First-principles data

A Ca-for-Ga substitution in beta-gallium sesquioxide (space group C2/m) (charge -1, on the Ga site with 6 O at 1.94 to 2.07 Å) was studied in r2SCAN (remark: such values missed their lab check, which had only other elements), where its initial-state Ga 2p core-level binding-energy shift relative to the perfect crystal, averaged over 2 atoms 3.1 Å from the defect center equals -0.50 eV, its initial-state Ga 2p core-level binding-energy shift relative to the perfect crystal, averaged over 2 atoms 3.2 Å from the defect center equals -0.43 eV, its Ga 2p BE(defective) − BE(pristine), initial state only, 2-atom mean for the lower-valued of 2 kinds of site at 3.3 Å from the defect centre equals -0.41 eV, its initial-state chemical shift of the gallium 2p binding energy, referenced to the perfect lattice, for the atom with the higher value of 2 distinct kinds lying 3.3 Å from the centre of the defect equals -0.35 eV and its initial-state chemical shift of the gallium 2p binding energy for one atom 3.4 Å from the centre of the defect, referenced to the perfect lattice equals -0.49 eV.
Within r2SCAN, Al on Ga's site next to a vacancy of Ga in wurtzite GaN (space group P63mc) (charge -3) (remark: such values missed their lab check, which had only other elements) is found to have a Ga 2p BE(defective) − BE(pristine), initial state only, 3-atom mean for the lower-valued of 2 kinds of site at 2.7 Å from the defect centre of -1.41 eV, an initial-state chemical shift of the gallium 2p binding energy, referenced to the perfect lattice, for the atom with the higher value of 2 distinct kinds lying 2.7 Å from the centre of the defect of -1.37 eV, an initial-state Ga 2p core-level binding-energy shift relative to the perfect crystal, averaged over 2 atoms 3.5 Å from the defect center of -1.38 eV and an initial-state Ga 2p core-level binding-energy shift relative to the perfect crystal, averaged over 2 atoms 4.1 Å from the defect center of -1.35 eV.
P on Ga's site in zinc-blende GaAs (space group F-43m) (charge +2) was studied in r2SCAN (remark: such values missed their lab check, which had only other elements; one k-point can split like atoms by about 0.3 eV), where its initial-state Ga 2p core-level binding-energy shift relative to the perfect crystal, averaged over 12 atoms 4.0 Å from the defect center equals 0.56 eV.
Within r2SCAN, Ta on Ga's site in InGaZnO4 (space group P2/m) (Ga and Zn ordered in rows, charge +2) (remark: such values missed their lab check, which had only other elements) is found to have an initial-state chemical shift of the gallium 2p binding energy for one atom 3.3 Å from the centre of the defect, referenced to the perfect lattice of 0.96 eV, an initial-state Zn 2p core-level binding-energy shift relative to the perfect crystal, averaged over 2 atoms 3.3 Å from the defect center of 0.96 eV, an initial-state Ga 2p core-level binding-energy shift relative to the perfect crystal, averaged over 2 atoms 3.4 Å from the defect center of 0.78 eV, an initial-state Zn 2p core-level binding-energy shift relative to the perfect crystal, averaged over 4 atoms 3.4 Å from the defect center of 0.81 eV and an initial-state chemical shift of the indium 3d binding energy for one atom 3.7 Å from the centre of the defect, referenced to the perfect lattice of 0.65 eV.